compound & space group & method & second-order elastic constant C$_{44}$ [GPa] & direction-averaged Drude plasma frequency [eV] & ⟨ρλ⟩ (orientational average) [10⁻¹⁶ Ω m²] & Poisson's ratio (Voigt–Reuss–Hill average) & longitudinal wave speed c$_L$ in a polycrystal [km/s] & polycrystalline transverse sound velocity [km/s] \\
\hline
PdAuTiMg & F$\bar{4}$3m & GGA-PBEsol & 68.60 & 4.561 & 10.05 & 0.352 & 4.502 & 2.151 \\